Formula  System  Functional  Remark  Formation energy (against CH4(g), H2O(g) and H2(g)) [eV]
HCO adsorbate on the Rh(211) slab with a pre-existing adlayer of 1.7 Cp rings/nm²  surface cell area 1.78 nm²  r2SCAN+rVV10//rev-vdW-DF2  the same calculation in rev-vdW-DF2 missed its lab check on clean surfaces; the search may have missed a lower arrangement of the layer; the slab's lower magnetic state isn't used  1.09